First-principles data

With r2SCAN+rVV10, we obtain for the reaction In-O + H2 → In-H + H-O of one molecule with one In-O bond in amorphous In2O3 (at one 2.24 Å bond picked as typical, with the attacked In bonded to 6 O, and the leaving O to 4 In at angles of 97°, 99° and 111° to the bond, in the product) (remark: a learned potential made the glass; other bonds change too; reducing the cations instead may be far more favourable) a QTAIM charge of the attacked In center of 1.80 e, a leaving O Bader charge of -1.32 e, a Bader charge of the molecule's attacking hydrogen of -0.36 e and a Bader charge of the transferred hydrogen of 0.61 e.
With HSE06 on r2SCAN geometries, we obtain for O on Sb's site at the Sb core of the 30° Shockley partial in GaSb (gallium antimonide) (F-43m, cubic) (Burgers vector 1/6⟨112⟩, line along ⟨110⟩, glide plane (111), core structure: glide set, with its core atoms paired along the line, one defect per 17.3 Å of line) (remark: the same calculation in r2SCAN missed its lab check in Si; includes the potential of a charged line, which depends on the cell; an electronic state is unsure) a dislocation binding energy for a Fermi level 0.1 eV above the valence band maximum, positive if attractive of 0.92 eV and a dislocation binding energy for a Fermi level 0.65 eV above the valence band maximum, positive if attractive of 1.49 eV.
With HSE06 + one-dimensional multiphonon theory, we obtain for the Si-Si pair (Si_Hf–Si_Hf) in monoclinic HfO2 (overall spin moment 1 μB when the defect charge is +1, 0 μB when it is 0) (remark: the host also self-traps holes; from an extrapolated curve; such values missed their lab check badly, and real capture can be far faster) a hole trapping cross-section at 300 K, direct multiphonon mechanism, trap charge 0 before capture of 9.1e-16 cm², a hole trapping cross-section at 150 K, direct multiphonon mechanism, trap charge 0 before capture of 1.2e-15 cm², a hole trapping cross-section at 450 K, direct multiphonon mechanism, trap charge 0 before capture of 7.6e-16 cm², a hole capture coefficient Cp at 300 K by direct multiphonon capture, initial charge state 0 of 6e-09 cm³/s and an activation energy of the hole capture cross section near 300 K for charge state 0 of -0.01 eV.
Calculations on a regular Si-O bond near the interface of amorphous Al2O3 on amorphous SiO2 (0.4 Å into the amorphous Al2O3 from interface 1, total charge 0, reaction: Si-O + H2 → Si-H + H-O) with r2SCAN + harmonic transition-state theory (remark: one path at one site in one model; more than one step, with one saddle converged; only H's modes are counted, with one too many at the saddle; no tunnelling; not checked against measurements) yield a hydrogen/deuterium rate ratio of the forward reaction at 125 °C of 1.0, a hydrogen/deuterium rate ratio of the forward reaction at 400 °C of 1.2, a kinetic isotope effect on the reverse rate constant, kH/kD, at 125 °C of 2.5 and a kinetic isotope effect on the reverse rate constant, kH/kD, at 400 °C of 1.7.
Calculations on diffusion of the pair of substitutional Ti and a vacancy on Al sites along the Σ11 (113)[1-10] symmetric tilt grain boundary in L12 Al3Sc with DFT-PBEsol (remark: not checked against measurements; not relaxed in its magnetic state) yield a ΔE_seg (reference: same defect in bulk Al3Sc, negative = segregation favored) of -0.28 eV.
With DFT-r2SCAN, we obtain for a Zn atom (bonded to 3 O and 1 H; to 4 O without the defect; 1.82 Å from the defect) at an O vacancy holding two H (charge 0; as two H on metals; the missing O was bonded to 1 In, 1 Ga and 1 Zn; nearest metals Ga at 1.7 Å, Zn at 2.0 Å, In at 2.6 Å, Zn at 3.0 Å and In at 3.6 Å) in amorphous InGaZnO4 of low density (5.24 g/cm³) (remark: such values missed their lab check; a learned potential made the glass; includes a lasting rearrangement of the glass) a nuclear quadrupole coupling constant C_Q of ⁶⁷Zn of 28.3 MHz and a quadrupolar asymmetry of 0.48.
With transition-state theory on HSE06-D3(BJ)//r2SCAN+rVV10, we obtain for the reaction O-SiMe2Cl* + NH3 → O-SiMe2(NH2)* + HCl (co-reactant's ligand exchange; following O-H* + SiMe2Cl2 → O-SiMe2Cl* + HCl; the grafted Si is bonded to one O of the surface) on α-cristobalite SiO2(101) with a single-silanol surface concentration of 4.9 × 10¹⁴ cm⁻² (A_cell = 1.63 nm²) (remark: r2SCAN+rVV10 missed its lab check on barriers; a higher saddle may lie on the way; the products lie above the transition state) a base-10 logarithm of the forward reaction rate (s⁻¹ per vacant site) for the gaseous reactant at 1 Torr and 100 °C of -2.7, a base-10 logarithm of the forward reaction rate (s⁻¹ per vacant site) for the gaseous reactant at 1 Torr and 200 °C of -1.9, a base-10 logarithm of the forward reaction rate (s⁻¹ per vacant site) for the gaseous reactant at 1 Torr and 300 °C of -1.4, a base-10 logarithm of the forward reaction rate (s⁻¹ per vacant site) for the gaseous reactant at 1 Torr and 400 °C of -1.0, a decadic logarithm of the unimolecular rate constant (s⁻¹) for reaction of the adsorbed complex at 100 °C of -0.6 and a decadic logarithm of the unimolecular rate constant (s⁻¹) for reaction of the adsorbed complex at 200 °C of 2.0.
Calculations on HCOOH* → COOH* + H* on Ir(111) with 2.5 Me-amd per nm² (1.61 nm² cell, Me-amd: N,N'-dimethylacetamidinate) with harmonic transition-state theory on RPBE//rev-vdW-DF2 yield a lg(k_fwd/s⁻¹) at 200 °C of 1.8, a lg(k_fwd/s⁻¹) at 300 °C of 3.4, a lg(k_fwd/s⁻¹) at 400 °C of 4.6 and a log10 kb (s⁻¹ per site, unit coverages) at 300 °C of 5.2.
With HSE06 on r2SCAN+rVV10 geometries, we obtain for a bilayer of H-WSeTe (Se-W-Te from the bottom) in AbA BaB stacking (sites labeled bottom to top, uppercase for anions and lowercase for cations) (remark: not checked against measurements) a K-point valence band edge referenced to the upper vacuum level of -4.219 eV, a layer-resolved VBM weight (layer 1, numbered bottom to top) of 99 %, a layer-resolved VBM weight (layer 2, numbered bottom to top) of 1 %, an energy of the conduction band bottom at K with the top-side vacuum level set to zero of -3.105 eV, a fraction of the CBM probability density in layer 1 from the bottom of 0.00 % and a fraction of the CBM probability density in layer 2 from the bottom of 100 %.
With r2SCAN+rVV10, we obtain for the band of the antisymmetric deformation of CH3 bonded to C (mixed with the scissor of CH2 bonded to C and Ru; C-C stretch of C bonded to three C and Ru; 6 modes per cell) at the reacting site after the step Ru(dmbd)(CO)3 → Ru(dmbd)(CO)2* + CO (dmbd = 2,3-dimethylbutadiene) on (0001)-oriented α-Al2O3 with a hydroxylated surface (15.3 bridging OH sites/nm²) (1.4 nm² per periodic cell) (remark: such values missed their lab check in r2SCAN+rVV10; the product may have lower forms) a harmonic vibrational frequency (intensity-weighted average) of 1494 cm⁻¹ and a harmonic wavenumber with deuterium substituted for hydrogen of 1247 cm⁻¹.
Calculations on Fe substituting for Y (Fe_Y) in cubic Y2O3 (Ia-3, cubic) (charge -1, spin 2, on the Y site with 6 O at a mean 2.28 Å, about Ci symmetry, nucleus: Fe with 6 O at 2.22 to 2.31 Å, part of the defect and with the most spin) with DFT-HSE06 (remark: transition-metal guests' couplings missed their lab check; the orbital term is left out, and may be large) yield a ⁵⁷Fe isotropic HFC constant of -22.7 MHz and an anisotropic ⁵⁷Fe hyperfine coupling constant b (A∥ = a + 2b) of -5.41 MHz.
With DFT-HSE06, we obtain for an O vacancy with added 2 H near the interface of Hf0.5Zr0.5O2/SiO2 on Si(001) (d = 0.1 Å into a-Hf0.5Zr0.5O2 from the first SiO2/Hf0.5Zr0.5O2 interface (interface 2)) (remark: one site in one model) a net spin polarization N↑ − N↓ in charge state +2 of 0.00 μB.
Calculations on the Mg-H pair (Mg_Ti–H_i) in rutile TiO2 (charge 0, spin 1/2, about C1 symmetry, nucleus: O with 3 Ti at 1.93 to 1.99 Å, 2.72 Å from the atom with the most spin) with r2SCAN on HSE06 geometries (remark: this charge is never the stable one) yield a quadrupolar coupling constant χ of oxygen-17 of 1.50 MHz and an integrated spin magnetization in the atom's Voronoi volume of 0.040 electrons.
With HSE06 ΔSCF on r2SCAN geometries, we obtain for an In atom (with a share of the trapped electrons; neighbours O at 2.12, 2.13, 2.27 and 2.38 Å; nearest metal Ga at 2.76 Å; 1.62 Å from the defect) at an O vacancy (charge 0; the missing O was bonded to 2 In and 1 Ga; nearest metals In at 1.6 Å, Ga at 1.7 Å, In at 2.2 Å, In at 3.1 Å and Zn at 3.5 Å) in non-crystalline In–Ga–Zn oxide with [In]:[Ga]:[Zn] = 3:1:1 (remark: not checked against measurements; a learned potential made the glass) a core-electron binding energy shift ΔCEBE of In 3d from the In mean in the defect-free film of -0.21 eV.
Calculations on an O atom (bonded to 2 In and 2 Zn; 2.40 Å from the defect) at interstitial H (charge -1; as H on metal; nearest metals Zn at 1.7 Å, In at 1.9 Å, Zn at 2.6 Å, In at 3.2 Å and In at 3.3 Å) in non-crystalline In–Ga–Zn oxide with [In]:[Ga]:[Zn] = 5:1:3 with DFT-r2SCAN (remark: not checked against measurements; a learned potential made the glass; usually not the lowest form at this charge; includes a lasting rearrangement of the glass; without the cell's charged background, about 0.2 eV higher per unit of positive charge; with the core hole its sign may differ) yield an initial-state O 1s binding energy relative to the average for oxygen in the defect-free film of 0.03 eV and an initial-state ΔBE(O 1s) vs. the same atom without the defect of -0.39 eV.
With ωB97M-V/SMD//B3LYP-D4 with no outer waters, we obtain for the aqueous conversion of [Cu(C4H4O4)(H2O)]⁻ (distorted T-shaped, singlet, ligand bound by 2 carboxyl O) to [Cu(C4H5O4)(OH)]⁻ (linear, singlet, ligand bound by 1 carboxyl O, protonated at carboxyl O) (balanced by liquid water; ligand, in any protonation state: succinate) (remark: not checked against measurements) a standard Gibbs free energy change at 25 °C of 5.3 kJ mol⁻¹.
With ωB97M-V//ωB97X-D3(BJ), we obtain for gaseous Mg(OH)(Me-amd) (name: (N,N'-dimethylacetamidinato)(hydroxo)magnesium) a positive-ion energy change on relaxing from the neutral's geometry of -0.21 eV.
With LAK on r2SCAN geometries, we obtain for an O atom (bonded to 2 Ga and 1 Zn; to 2 Ga without the defect; 2.48 Å from the defect) at an O vacancy with one H 4.2 Å away (charge -1; as H on metal; the missing O was bonded to 2 In and 2 Ga; the metals nearest to the vacant site are In at 1.6 Å, Zn at 1.8 Å, Ga at 1.9 Å, Ga at 3.1 Å and Ga at 3.6 Å) in non-crystalline In–Ga–Zn oxide with [In]:[Ga]:[Zn] = 2:3:1 (remark: such values missed their lab check; a learned potential made the glass; it may ionize in a larger cell; metals trap two of the electrons, and in HSE06 such forms are almost never as stable as charge +1) a ¹⁷O QCC (C_Q) of 4.69 MHz.
With DFT-HSE06, we obtain for Be substituting for Ge (Be_Ge) in quartz-type GeO2 a distance between Be and its nearest neighbor O in the -1 charge state of 1.57 Å, a magnitude of the Be displacement from its lattice site for defect charge -1 of 0.18 Å, a distance between Be and its nearest neighbor O in the -2 charge state of 1.62 Å and a magnitude of the Be displacement from its lattice site for defect charge -2 of 0.03 Å.
With DD-PBE0 on HSE06 geometries, we obtain for B on Ga's site next to Fe on Ga's site in wurtzite GaN (P63mc) (charge 0, spin 5/2, about C1 symmetry, nucleus: B with 4 N at 1.65 to 1.68 Å, part of the defect, 3.12 Å from the atom with the most spin) an isotropic ¹¹B hyperfine coupling constant of 1.13 MHz, an A_dip(¹¹B) (A∥ = A_iso + 2A_dip) of 0.83 MHz, a nuclear quadrupole coupling constant of ¹¹B of 0.13 MHz and an integrated spin magnetization in the atom's Voronoi volume of 0.010 electrons.
Calculations on CoH(PF3)2* on Co/Si-terminated CoSi2(110) with rev-vdW-DF2 yield a shortest Co-Si distance (adsorbate Co, surface Si) of 2.23 Å, a shortest Co-Co bond length at the adsorbate/surface interface of 2.49 Å, a shortest H-Co distance (adsorbate H, surface Co) of 1.75 Å, a cobalt–phosphorus bond length in the adsorbate of 2.07 Å, a fluorine–phosphorus bond length in the adsorbate of 1.58 Å and a cobalt–hydrogen bond length in the adsorbate of 1.59 Å.
With DFT-HSE06, we obtain for vanadium (V, which isn't a vacancy) on B's site in BN (F-43m) (charge +1, spin 1/2, about D2d symmetry, nucleus: N with 3 B at 1.55 to 1.57 Å and 1 V at 1.79 Å, 1.79 Å from the atom with the most spin, mean of 4 alike) a p-orbital spin population in the atom's PAW sphere of -0.014 electrons.
Calculations on Mg at the Σ13 (31-40)[0001] symmetric tilt grain boundary in hcp Ru (Γ = 1/0.83 atoms/nm²) with DFT-PBEsol (remark: the same calculation in r2SCAN missed its lab check) yield an impurity segregation energy from substitutional solution in bulk ruthenium, energetically most favourable site (negative if bound) of -1.33 eV.
With HSE06 on r2SCAN geometries, we obtain for a Ga atom (bonded to 4 O; 3.08 Å from the defect) at an O vacancy with one H 2.3 Å away (charge -1; as H on metal; the missing O was bonded to 1 Ga and 3 Zn; the metals nearest to the vacant site are Ga at 1.5 Å, Zn at 1.7 Å, Zn at 1.7 Å, Zn at 2.6 Å and In at 3.4 Å) in non-crystalline In–Ga–Zn oxide with [In]:[Ga]:[Zn] = 1:3:6 (remark: such values missed their lab check; a learned potential made the glass; metals trap two of the electrons, and in HSE06 such forms are almost never as stable as charge +1) a ⁷¹Ga quadrupole coupling C_Q (eQV_zz/h) of -17.1 MHz.